DFT results

| compound | symmetry | case | theory | remark | result | lab value |
|---|---|---|---|---|---|---|
| Y₄GeBiSe₂ | Imma | -3% biaxial strain in the (001) plane | PET-MAD-S 1.6 (machine-learned potential) | - | volume 25.1 Å³/atom | - |
| zirconium hafnium molybdenum nitride ZrHfMoN₃ | I4mm | - | MACE-MPA-0 (machine-learned potential) | - | lowest optical phonon at the zone centre (negative if imaginary) 83.98 cm⁻¹ | - |
| lanthanum ruthenium zinc carbide LaRu₂Zn₂C | P4/mmm | - | vdW-DF-cx | - | density of states within about 0.2 eV of the Fermi level 0.484 states/eV per atom; shear modulus (Hill average) 94.25 GPa; Young's modulus (Hill average) 237.7 GPa; elastic constant C11 365.0 GPa; elastic constant C12 98.96 GPa; elastic constant C13 84.38 GPa | - |
| Pb₄SnSeTe₄ | I4/mmm | - | DFT-r2SCAN | - | volume 33.5 Å³/atom | - |
| Hf-Rh compound HfRh | P4/mmm | - | RPA@r2SCAN | doubtful: it includes the strain energy of another functional's geometry | formation energy -0.82 eV/atom | HfRh (phase not stated): formation enthalpy -191.6 kJ/mol, or -0.9929 eV/atom (calorimeter at 1400 K, high-temperature mixing calorimetry) |
| ordered Ga₀.₅Al₀.₅P | R3m | on the lattice of GaAlAs2 | optB88-vdW | - | mean electron effective mass 0.11 m_e | - |
| hafnium telluride Hf₅Te₄ | I4/m | +1% biaxial strain in the (001) plane, other dimensions held | MS0 | - | theoretical band gap 0.00 eV | - |
| Sc4GaC2Pb | P-6m2 | - | DFT-r2SCAN | - | density of states within about 0.2 eV of the Fermi level 0.203 states/eV per atom; shear modulus (Hill average) 66.92 GPa; Young's modulus (Hill average) 162.6 GPa; elastic constant C11 201.5 GPa; elastic constant C12 60.46 GPa; elastic constant C13 32.24 GPa | - |